DFT results

According to DFT (LDA), CaGa5 (space group P6/mmm) has an incompressibility of 57 GPa, a rigidity modulus of 4 GPa and a Young's modulus of 11 GPa.
At the G0W0@r²SCAN (with r²SCAN's spin-orbit coupling added) level, Bi4O7 (space group P-1) shows a calculated min. direct gap (G0W0, incl. SOC) of 2.50 eV and a calculated ΔE_g (direct minus fundamental, SOC-corrected G0W0) of 0.15 eV.
According to the study of a defect (r²SCAN+rVV10, against HSE06's band edges), Pb_{Bi} in BaMgBiF (space group P4/nmm) has an E_f(defect) at E_F = (E_V + E_C)/2 for the most favorable chemical potentials of 0.28 eV.
At the the study of doping limits (r²SCAN+rVV10, against HSE06's band edges) level, ZnZrN2 (space group Pna2_1) shows a p-type doping limit relative to the valence band maximum of 1.43 eV and an n-type Fermi-level limit below E_C of 1.34 eV.
At the DFT-PBEsol level, HfAu (space group P4/nmm) shows a density ρ of 16.55 g cm⁻³, an energy relative to competing phases of -19 meV/atom and an electronic density of states at the Fermi level N(E_F) of 0.51 per eV per atom.
At the the study of doping limits (r²SCAN, against HSE06's band edges) level, SmBi3O6 (space group P21/c) shows a p-type doping limit relative to the valence band maximum of 1.18 eV and an n-type Fermi-level limit below E_C of 1.18 eV.
According to DFT-r2SCAN, interstitial O in Fe4Pt (space group I4/m) has a volume occupied by a single inserted O atom of 11.5 Å3 and a net cell magnetic moment change ΔM for one added O atom of 1.12 μB.
At the DFT-r2SCAN level, Ti5Os (space group Cmmm) shows a K_0 of 145 GPa.
According to DFT-r2SCAN, a (211)-oriented PrPt2Zn4 surface (space group P4_2/mnm) has a surface energy of 1.20 J/m2.
According to HSE06, as a correction to r²SCAN+rVV10, a (110)-oriented CuV3O8 surface (space group C2/m) (remark: the crystal distorts in a learned potential) has a HSE06 depth of the valence band maximum below the vacuum level of 7.89 eV and an electron affinity χ of the lowest-energy surface calculated with HSE06 of 5.64 eV.
According to DFT-r2SCAN, AgIn3Sb2Te2 (space group P-4m2) has a K_0 of 42 GPa.
According to r²SCAN, averaged at 300 K, over all directions, Nd2O2Se (space group P-3m1) has a mean hole effective mass m_h* of 0.87 m_e.